First-principles data

In2Ga2SSe3 (space group P3m1) (+1.2% biaxial strain in the (0001) plane) was studied in PBE+D3(BJ), where its computed minimum vertical band gap equals 0.424 eV.

Within DFT-PBEsol, YAlN2 (space group R3m, rhombohedral) is found to have an elastic constant C44 of -3.62 GPa.

MgTiGeO5 (space group Amm2, orthorhombic) (ε_biax = -1.2% in the (010) plane) was studied in DFT-PBEsol, where its cell volume per atom equals 10.9 A^3/atom.

Within DFT-PBE, WNb2 (space group P-3m1, trigonal) (ε_biax = -0.5% in the (0001) plane) is found to have a computed bandgap of 0.00 eV.